DFT results

crystal; space group; method; result; measured
TaBi₂; C2/m; r²SCAN; "mass per unit volume 13.09 g/cc; formation energy with respect to competing phases 218 meV atom⁻¹; energy of cohesion 3.96 eV/atom; density of states at the Fermi energy 0.179 per eV per atom"; -
Tl₂PbBi₂O₆; P-3; r2SCAN+rVV10; "mass per unit volume 8.57 g/cc; formation energy with respect to competing phases 86 meV atom⁻¹; energy of cohesion 3.77 eV/atom"; -
Sc3CdN; Pm-3m; PBE; "mass per unit volume 4.85 g/cc; formation energy with respect to competing phases -104 meV atom⁻¹; energy of cohesion 4.66 eV/atom; density of states at the Fermi energy 0.35 per eV per atom"; -
strontium hydroxide (Sr(OH)₂); Pnma; optB86b-vdW; "mass per unit volume 3.50 g/cc; formation energy with respect to competing phases -46 meV atom⁻¹"; -
Li₂AgBi; F-43m; HSE06; "mass per unit volume 7.01 g/cc; formation energy with respect to competing phases -10 meV atom⁻¹"; -
CaHgSn₂O₆; Pmn2₁; r²SCAN; "mass per unit volume 7.65 g/cc; formation energy with respect to competing phases 37 meV atom⁻¹; energy of cohesion 4.47 eV/atom"; -
cubic perovskite potassium calcium chloride; -; r2SCAN+rVV10; "mass per unit volume 2.05 g/cc; formation energy with respect to competing phases 67 meV atom⁻¹; energy of cohesion 3.98 eV/atom"; KCaCl3 (chlorocalcite, Pnma): density = 2.155 g/cm³ (calculated from unit cell, X-ray)
ScTiN; P3m1; r²SCAN; "mass per unit volume 4.19 g/cc; energy of cohesion 5.85 eV/atom; density of states at the Fermi energy 0.531 per eV per atom"; -